greenockite (cadmium sulfide) by DFT-PBEsol → lattice constant a 4.124 Å, lattice constant c 6.710 Å, density 4.855 g/cm³, mean distance to the nearest neighbour 2.521 Å, shortest distance from Cd to another atom 2.521 Å; vs lab value: a = 4.14, c = 6.75 Å (wurtzite), density = 4.82 g/cm³ (greenockite, hexagonal)